formula & case & theory & remark & transition-state destabilization relative to the clean surface, both energies referenced to the gas (positive = less stable) [eV] \\
\hline
the reaction CH3OH* → CH3* + OH* on Ru(0001) precovered with 1.9 (Cp) per nm² & 1.59 nm² cell & r2SCAN+rVV10//rev-vdW-DF2 & the same calculation in rev-vdW-DF2 missed its lab check on clean surfaces' barriers; the clean surface's cell may differ in width & 0.13 \\
the reaction MoCp2Cl2* + Si* → MoCp2Cl* + SiCl* on Mo(110) precovered with 11.4 Si per nm² & 1.75 nm² cell & r2SCAN+rVV10//rev-vdW-DF2 & the same calculation in rev-vdW-DF2 missed its lab check on clean surfaces' barriers; the clean surface was searched harder than the layer; it binds differently on the clean surface; the clean surface's cell may differ in width & 2.05 \\
reaction Ir(hfac)(CO)2* → Ir(CO)2* + hfac* on Ir(211) precovered with 2.2 B per nm² & 1.82 nm² cell, hfac: hexafluoroacetylacetonate & rev-vdW-DF2 & this method missed its lab check on clean surfaces' barriers; DFT didn't follow the whole path; it binds differently on the clean surface & 1.40 \\
CH3CH2I(a) → CH2CH2I(a) + H(a) on Rh(111) precovered with 1.3 hexafluoroacetylacetonato ligands/nm² & 1.57 nm² cell, hfac: hexafluoroacetylacetonate & optB88-vdW//rev-vdW-DF2 & the same calculation in rev-vdW-DF2 missed its lab check on clean surfaces' barriers; the clean surface's cell may differ in width; further bonds break past the saddle & 0.35 \\